Simulation summary

LDA predicts that Au₃Li₃Mn₂ in Pmmm (remark: not the ground state; doubtful: it includes the strain energy of another functional's geometry) has a ΔH_f of -0.05 eV/atom.